First-principles data

formula & space group & system & functional & remark & result \\
\hline
C$_{18}$H$_{12}$N$_6$O$_4$Zn & C2 & n-type carriers & r2SCAN+SOC & The electrons are so heavy that they may hop rather than move in bands, which the calculation assumes & Seebeck coefficient at 900 K (doping 1e+18 per cm³) -768 μV/K; Seebeck coefficient at 900 K (doping 1e+19 per cm³) -570 μV/K; Seebeck coefficient at 900 K (doping 1e+20 per cm³) -371 μV/K; Seebeck coefficient at 900 K (doping 1e+21 per cm³) -168 μV/K \\
Y$_2$GeO$_5$ & P2$_1$/c & - & DFT-r2SCAN & - & nearest neighbours (Ge–O) 1.73 Å; nearest neighbours (Y–O) 2.22 Å \\
gold rhodium sulfide AuRhS$_2$ & R-3m & - & HSE06+SOC & - & undoped conductivity over relaxation time (a, 900 K) 0.0012 ×10¹⁸ per Ω m s; undoped conductivity over relaxation time (c, 900 K) 0.0021 ×10¹⁸ per Ω m s \\
Tb7CoI12 & R-3 & at 300 K & r2SCAN+rVV10 & - & frequency below which heat is carried (50%) 20 cm-1; frequency below which heat is carried (90%) 58 cm-1 \\